First-principles data

| Crystal | Functional | Remark | Result |
|---|---|---|---|
| a single Pt adatom at an A step (with a square microfacet) of Ag(111) | transition-state theory on RPBE with r²SCAN+rVV10's prefactor | the same calculation in r2SCAN+rVV10 missed its lab check on barriers; the adatom is metastable, as it's lower once it enters or rearranges the surface | rate constant k(25 °C) per path for descent of the step by hopping 0.023 s⁻¹; rate constant k(100 °C) per path for descent of the step by hopping 14 s⁻¹; rate constant k(250 °C) per path for descent of the step by hopping 20000 s⁻¹; rate constant k(400 °C) per path for descent of the step by hopping 1.2e+06 s⁻¹ |
| Ir/Ir(111), single adatom at a B-type step with alternating Ir and Sn edge atoms | transition-state theory on r²SCAN+rVV10 | this method missed its lab check on barriers; the search for paths was incomplete; the adatom is metastable, as it's lower once it enters or rearranges the surface; a saddle lies slightly off the traced path; the added element's arrangement is assumed | rate constant k(25 °C) per path for descent of the step by hopping 0.00033 s⁻¹; rate constant k(250 °C) per path for descent of the step by hopping 1900 s⁻¹ |
| single Rh adatom at a close-packed step of Ni(100) | transition-state theory on r²SCAN+rVV10 with RPBE's prefactor | this method missed its lab check on barriers | rate constant k(25 °C) per path for descent of the step by hopping 6.7e-14 s⁻¹; rate constant k(100 °C) per path for descent of the step by hopping 9.6e-09 s⁻¹; rate constant k(250 °C) per path for descent of the step by hopping 0.0072 s⁻¹; rate constant k(400 °C) per path for descent of the step by hopping 13 s⁻¹ |
| single Mn adatom at a close-packed step of Au(100) | transition-state theory on PBEsol with r²SCAN+rVV10's prefactor | the same calculation in r2SCAN+rVV10 missed its lab check on barriers | rate constant k(25 °C) per path for descent of the step by hopping 3e-06 s⁻¹; rate constant k(100 °C) per path for descent of the step by hopping 0.013 s⁻¹; rate constant k(250 °C) per path for descent of the step by hopping 200 s⁻¹; rate constant k(400 °C) per path for descent of the step by hopping 40000 s⁻¹ |
| single Sn atom adsorbed at the B step edge (triangular microfacet) of Hf(0001) | transition-state theory on PBEsol | the same calculation in r2SCAN+rVV10 missed its lab check on barriers | rate constant k(25 °C) per path for descent of the step by hopping 0.00012 s⁻¹; rate constant k(100 °C) per path for descent of the step by hopping 0.19 s⁻¹; rate constant k(250 °C) per path for descent of the step by hopping 900 s⁻¹; rate constant k(400 °C) per path for descent of the step by hopping 97000 s⁻¹ |